At the SevenNet-l3i5 (machine-learned potential) level, Ca<sub>2</sub>MnAg<sub>3</sub>Ge<sub>4</sub> (C222) shows a volume per atom of 20.2 Å³/atom.
At the r2SCAN level, TaRu2Cu (I-4m2) shows a density of states within about 0.2 eV of the Fermi energy of 1.161 states/eV per atom, an average v<sub>F</sub> of 2.337 10⁵ m/s, an unscreened plasma energy averaged over polarisation directions of 4.030 eV, an in-plane Drude plasma frequency of 4.212 eV, a c-axis Drude plasma frequency of 3.638 eV and a ρ<sub>0λ</sub> averaged over transport directions of 9.652 10⁻¹⁶ Ω m².
According to r2SCAN, MgTaIr<sub>2</sub> (I4/mmm) has a cell length a of 4.218 Å, a c of 6.920 Å, a ρ of 15.91 g/cc and an average distance from each atom to its closest neighbor of 2.728 Å.
At the HSEsol level, HfTiN (Cmmm) shows a volume per atom of 13.4 Å³/atom.